Calculated properties

Formula, System, Method, Remark, Result
hydroxylated α-cristobalite SiO₂(101) surface with a single-silanol density of 4.9 OH/nm², "etch step H(g) → H (on its neighbour O), with none of the surface's bonds parted (the first reaction of H• near the Si-O back bond of (*O)2(*S)SiF; S in place of one of the site's O neighbours), 1.63 nm² cell", r²SCAN+rVV10, this method missed its lab check on barriers; another bond may react more easily; semilocal DFT tends to lower or remove radicals' barriers, ΔE‡ relative to the adsorbed state 1.45 eV; energy of the transition state relative to the isolated reactants 1.37 eV; energy barrier for the back reaction 0.65 eV; overall activation barrier (maximum energy increase from any state to a subsequent one) 1.45 eV
clean Si(001)-2×1, "reaction NH3(g) → NH2* + H* (dissociative adsorption) at neighbouring atoms of two dimers in one row (bare Si and bare Si), 2.36 nm² cell", rev-vdW-DF2//r²SCAN+rVV10, r2SCAN+rVV10 missed its lab check on barriers; the path was followed in a higher electronic state, transition-state energy relative to the adsorbed state 0.98 eV; apparent activation energy (TS relative to the separated reactants) -0.50 eV; activation energy for the back reaction 1.26 eV